{"compound": "W-Ir-Pt compound W2IrPt", "space_group": "No. 123", "method": "MS-B86bl", "density of states within about 0.2 eV of the Fermi level [states/eV per atom]": 0.481, "mean Fermi velocity [10⁵ m/s]": 5.685}
{"compound": "zirconium titanium carbide ZrTiC2", "space_group": "No. 164", "method": "r2SCAN-L", "density of states within about 0.2 eV of the Fermi level [states/eV per atom]": 0.163}
{"compound": "PtSnTe3S", "space_group": "No. 156", "system": "-1% uniaxial strain along [11-20]", "method": "r2SCAN+D3(BJ)", "density of states within about 0.2 eV of the Fermi level [states/eV per atom]": 0.331, "energy relative to the unstrained cell [meV/atom]": 0.417, "uniaxial stress, positive in tension [GPa]": -0.622}
{"compound": "zirconium gallium phosphide Zr2GaP", "space_group": "No. 166", "method": "hybrid DFT (HSE06)", "density of states within about 0.2 eV of the Fermi level [states/eV per atom]": 0.226, "mean Fermi velocity [10⁵ m/s]": 4.176}
{"compound": "TiMoCN", "space_group": "No. 99", "method": "HSEsol+SOC", "density of states within about 0.2 eV of the Fermi level [states/eV per atom]": 0.389}
{"compound": "In3Zn", "space_group": "Pm-3m", "method": "DFT (PBEsol)", "remark": "doubtful", "density of states within about 0.2 eV of the Fermi level [states/eV per atom]": 0.402, "mean Fermi velocity [10⁵ m/s]": 14.80}
{"compound": "V2Co3", "space_group": "I4/mmm", "system": "at 4 GPa", "method": "r2SCAN+rVV10", "density of states within about 0.2 eV of the Fermi level [states/eV per atom]": 0.796, "spin polarisation near the Fermi level [%]": -11.11, "largest spin moment on one atom [μB]": 1.617}
{"compound": "W-Al compound WAl2", "space_group": "No. 63", "system": "at 1.5 GPa", "method": "DFT (r2SCAN)", "density of states within about 0.2 eV of the Fermi level [states/eV per atom]": 0.240}
{"compound": "Rh-Ag compound Rh3Ag", "space_group": "No. 65", "method": "DFT (r2SCAN)", "density of states within about 0.2 eV of the Fermi level [states/eV per atom]": 1.606, "mean Fermi velocity [10⁵ m/s]": 3.197, "Drude plasma energy (mean over directions) [eV]": 6.556, "resistivity times mean free path, ρλ (mean over directions) [10⁻¹⁶ Ω m²]": 5.201}
{"compound": "gallium titanium oxide GaTiO", "space_group": "No. 129", "method": "OFR2", "density of states within about 0.2 eV of the Fermi level [states/eV per atom]": 0.458}
{"compound": "yttrium nickel telluride Y2Ni2Te", "space_group": "No. 187", "method": "v2-sregTM", "density of states within about 0.2 eV of the Fermi level [states/eV per atom]": 1.172}
{"compound": "Ti5Cu", "space_group": "Cmmm", "method": "MGGAC", "density of states within about 0.2 eV of the Fermi level [states/eV per atom]": 1.255}
{"compound": "TiAl4", "space_group": "R-3m", "method": "AM05", "density of states within about 0.2 eV of the Fermi level [states/eV per atom]": 0.566}
{"compound": "Cd4S2SeTe", "space_group": "No. 99", "method": "hybrid DFT (HSE06)", "density of states within about 0.2 eV of the Fermi level [states/eV per atom]": 0.065}
{"compound": "titanium ruthenium vanadium nitride TiRuV2N4", "space_group": "No. 156", "method": "TPSS", "density of states within about 0.2 eV of the Fermi level [states/eV per atom]": 0.532}
{"compound": "titanium molybdenum gallium carbide TiMo3Ga2C2", "space_group": "No. 156", "method": "M11-L", "density of states within about 0.2 eV of the Fermi level [states/eV per atom]": 0.474}
{"compound": "Ru-Ir compound Ru3Ir", "space_group": "No. 25", "system": "on the lattice of Ru3Ni", "method": "HISS", "density of states within about 0.2 eV of the Fermi level [states/eV per atom]": 0.606, "mean Fermi velocity [10⁵ m/s]": 7.367}
{"compound": "Ti-Pt-Ag compound TiPtAg", "space_group": "No. 107", "method": "DFT (r2SCAN)", "density of states within about 0.2 eV of the Fermi level [states/eV per atom]": 0.466, "mean Fermi velocity [10⁵ m/s]": 3.839}
{"compound": "Y-Sc-In compound YScIn", "space_group": "No. 129", "method": "HISS", "density of states within about 0.2 eV of the Fermi level [states/eV per atom]": 0.713}
{"compound": "SrNiGeN", "space_group": "P4/nmm", "method": "DFT (r2SCAN)", "remark": "doubtful", "density of states within about 0.2 eV of the Fermi level [states/eV per atom]": 0.266}
{"compound": "BaCuAl2", "space_group": "R-3m", "method": "HSE12s", "density of states within about 0.2 eV of the Fermi level [states/eV per atom]": 0.641, "mean Fermi velocity [10⁵ m/s]": 4.897}
{"compound": "Hf3BN2", "space_group": "No. 71", "system": "-0.75% biaxial strain in the (001) plane", "method": "DFT (LDA)", "density of states within about 0.2 eV of the Fermi level [states/eV per atom]": 0.241}
{"compound": "Ca-Zn-Ga compound Ca2ZnGa", "space_group": "No. 225", "system": "on the lattice of Ca2AuGa", "method": "SCAN", "density of states within about 0.2 eV of the Fermi level [states/eV per atom]": 0.519, "mean Fermi velocity [10⁵ m/s]": 7.382}
{"compound": "titanium gallium carbide Ti6Ga2C", "space_group": "No. 189", "method": "hybrid DFT (HSE06)", "density of states within about 0.2 eV of the Fermi level [states/eV per atom]": 0.407}
{"compound": "Nb-W-Mo compound Nb2W3Mo4", "space_group": "No. 164", "system": "+1% biaxial strain in the (0001) plane", "method": "DFT (PBEsol)", "density of states within about 0.2 eV of the Fermi level [states/eV per atom]": 0.514, "energy relative to the unstrained cell [meV/atom]": 4.030, "mean in-plane stress, positive in tension [GPa]": 3.848}
{"compound": "Mn-Fe-Ni compound MnFe2Ni3", "space_group": "No. 10", "method": "rVV10+SOC", "density of states within about 0.2 eV of the Fermi level [states/eV per atom]": 1.037, "largest spin moment on one atom [μB]": 2.376, "largest orbital moment on one atom, in size [μB]": 0.044}
{"compound": "rock-salt ScSe", "system": "+2% biaxial strain in the (001) plane, other dimensions held", "method": "DFT (r2SCAN)", "density of states within about 0.2 eV of the Fermi level [states/eV per atom]": 0.645, "mean Fermi velocity [10⁵ m/s]": 6.280, "energy relative to the unstrained cell [meV/atom]": 11.46, "mean in-plane stress, positive in tension [GPa]": 4.203}
{"compound": "lutetium oxide LuO2", "space_group": "No. 2", "system": "on the lattice of LaO2", "method": "hybrid DFT (HSE06)", "remark": "doubtful: a control may not isolate what it is meant to, or may not be quite as described", "density of states within about 0.2 eV of the Fermi level [states/eV per atom]": 0.156}
{"compound": "Pd-Ga compound Pd7Ga", "space_group": "No. 225", "method": "DFT (PBEsol)", "density of states within about 0.2 eV of the Fermi level [states/eV per atom]": 1.341, "shear modulus (Hill average) [GPa]": 55.68, "Young's modulus (Hill average) [GPa]": 152.7, "elastic constant C11 [GPa]": 241.4, "elastic constant C12 [GPa]": 176.2, "elastic constant C44 [GPa]": 79.67}
{"compound": "lanthanum cadmium copper silicide La2CdCuSi2", "space_group": "No. 187", "method": "DFT (PBEsol)", "density of states within about 0.2 eV of the Fermi level [states/eV per atom]": 0.823, "shear modulus (Hill average) [GPa]": 39.17, "Young's modulus (Hill average) [GPa]": 100.8, "elastic constant C11 [GPa]": 157.6, "elastic constant C12 [GPa]": 56.56, "elastic constant C13 [GPa]": 59.57}
{"compound": "SrCd2O3", "space_group": "Cmmm", "method": "BLYP", "density of states within about 0.2 eV of the Fermi level [states/eV per atom]": 0.135}
{"compound": "Ca-Pd-Sn compound CaPd2Sn", "space_group": "No. 166", "method": "LDA (VWN)+SOC", "density of states within about 0.2 eV of the Fermi level [states/eV per atom]": 0.508, "mean Fermi velocity [10⁵ m/s]": 6.868}